| compound | case | method | remark | result |
|---|---|---|---|---|
| Al(CH3)3I_ads + Cu_ads → Al(CH3)2I_ads + Cu(CH3)_ads on the θ-CuAl2(101) surface terminated by both Al and Cu | - | RPBE//rev-vdW-DF2 | this method puts whole depositions too far uphill; an adsorbate has partly split | ΔEr (each adsorbed species calculated separately) -0.04 eV |
| bare amorphous Al2O3 | C atom (bonded to 3 H and Al; one of 2 alike) of intact adsorbed AlMe3, coverage 0.90 per nm² | r2SCAN ΔSCF on r2SCAN+rVV10 geometries | not checked against measurements; one small patch, and a learned potential made the glass; at best metastable, as a reacted form is lower | shift in C 1s binding energy from that of C bonded to 3 H and Al in gaseous trimethylaluminum (TMA) -0.49 eV; C 1s XPS binding energy shift due to initial-state effects, relative to C attached to 3 H and Al in trimethylaluminum (TMA) vapor 0.18 eV; ΔEFS(C 1s) vs. C(3 H, Al) in AlMe3(g) -0.67 eV |